Al1 As3 B1 In1 [Pmn21] | DFT-PBEsol (remark: without LO-TO splitting) | maximum zone-center phonon frequency (no LO-TO splitting) 588 cm⁻¹
TiWSi [I4mm] | DFT-r2SCAN | phonon contribution to the basal-plane electrical resistivity at 300 K 36.82 μΩ cm | 300 K lattice-scattering resistivity along c 25.65 μΩ cm | electron-phonon interaction constant lambda 0.359 | electron mean free path (EMFP) at 300 K 5.641 nm
Ba2 Cu1 O6 Te1 [I4/mmm] | DFT-r2SCAN | magnetic moment per atom 0.1 μB per atom
Ag2CO3 [P21/m] | DFT-HSE06 (remark: without LO-TO splitting) | maximum zone-center phonon frequency (no LO-TO splitting) 1560 cm⁻¹
intermetallic Sc2HfCu2 [P-3m1], constrained to the Sc2HfIr2 lattice | TM | theoretical electronic band gap 0.0 eV
intermetallic In3Sn2 [P-3m1] | DFT-HSE06 (remark: without LO-TO splitting) | maximum zone-center phonon frequency (no LO-TO splitting) 122 cm⁻¹
Al3 As2 Ga1 P1 Sb1 [Cm] | DFT-PBEsol | empirical-model Hv 5.761 GPa | v_L (polycrystal) 5.480 km s⁻¹ | aggregate shear-wave velocity V_S 3.094 km s⁻¹ | Θ_D (elastic) 357.2 K
TiAg2 [P4/nmm] | DFT-PBEsol | atomic volume 17 Å³/atom
Co4HfNbSi4 (cobalt hafnium niobium silicide) [Cmmm] | DFT-PBEsol | atomic volume 13 Å³/atom
Ba4PbO5 [I4], +3% biaxial strain in the (001) plane | HISS+SOC | theoretical electronic band gap 3.9 eV
As1 Li6 Sb1 [P-6m2] | DFT-PBEsol | static dielectric constant ε_0 13
intermetallic Y2Au2Zn [Cmmm] | PET-MAD-S 1.6 (machine-learned potential) | atomic volume 22 Å³/atom
NaGaIn2I6 (sodium gallium indium iodide) [R-3] | PET-MAD-S 1.6 (machine-learned potential) | enthalpy of formation -0.8 eV/atom
B2 Ba1 Se6 Si1 [P1] | M05-2X | theoretical min. direct gap 5.679 eV
Sc3C2 [R-3m], on the lattice of Sc3N2 | DFT-HSE06 | theoretical electronic band gap 0.0 eV
KZnSb [F-43m] | PET-OMat-S (machine-learned potential) (remark: without LO-TO splitting) | maximum zone-center phonon frequency (no LO-TO splitting) 163 cm⁻¹
hexagonal GaN, sheared by +2.25% between the [11-20] and [1-100] axes | DFT-r2SCAN | energy relative to the unstrained structure 2.069 meV per atom | shear component of the stress tensor 2.591 GPa
Ti4MoV3C4 (titanium molybdenum vanadium carbide) [R3m] | PET-OMAD-S (machine-learned potential) (remark: doubtful: the cell is unstable against strain in DFT) | arithmetic mean of the Voigt and Reuss shear moduli 30.15 GPa | E_Hill 85.38 GPa | stiffness matrix element C11 268.5 GPa | stiffness matrix element C12 132.8 GPa | stiffness matrix element C13 102.6 GPa | stiffness matrix element C33 306.9 GPa
intermetallic Ir2NiAg2 [R-3m] | DFT-PBEsol | lowest zone-centre optic mode frequency (negative when imaginary) 52.44 cm⁻¹
TaCo2B4 (tantalum cobalt boride) [Immm] | PET-OMat-S (machine-learned potential) | lowest zone-centre optic mode frequency (negative when imaginary) 159.9 cm⁻¹
LaAuS2 (lanthanum gold sulfide) [R-3m] | vdW-DF (remark: doubtful: it includes the strain energy of another functional's geometry) | enthalpy of formation -1.5 eV/atom
YWN3 [R3c] | DFT-r2SCAN | lattice constant a 5.544 angstrom | c-axis length 13.78 angstrom | theoretical density 8.552 g/cc | mean NN distance 1.971 angstrom
W2P [I4/mcm] | DFT-r2SCAN | enthalpy of formation 0.0 eV/atom
Bi1 O5 P1 [C2/c] | DFT-r2SCAN | hole effective mass (harmonic mean over directions) 2.315 m0